Calculated properties

Q: What does DFT-r2SCAN give for the (010) surface of orthorhombic Al2 Ru3 Ti1 (space group Cmmm, #65) (6.3 Å film)?
A: The WF is 4.72 eV.

Task: estimate the HSE12+SOC result for the (101) surface of tetragonal Bi1 In1 (space group P4/nmm, #129) (13.8 Å film).
Answer: WF 3.97 eV

Task: estimate the r²SCAN+SOC result for the (001) surface of tetragonal La5 Si1 Te4 (space group I4/m, #87) (12.7 Å film).
Answer: WF 2.80 eV

Q: What does rev-vdW-DF2 give for a 2D sheet of monoclinic Hf1 Se8 Ta1 Ti2 (space group C2/m, #12) (1 layer)?
A: The WF is 5.21 eV.